DFT results

At the r2SCAN+rVV10 level, the band of the O-H stretch of weakly hydrogen-bonded OH bonded to Si (one mode per cell) at the reacting site after the step O-H* + SiMe3(NC4H8) → O-SiMe2(NC4H8)* + CH4 on hydroxylated (101) face of α-cristobalite SiO$_2$ with 4.9 OH nm⁻² present as single silanols (supercell cross-section 1.6 nm²) (remark: the product may have lower forms) shows a mean internuclear distance r of the bonds taking part in the stretch of 0.967 Å, a Cartesian interatomic force constant along the bond of 47.4 eV/Å² and a hydrogen-bonded H···O separation of 2.30 Å.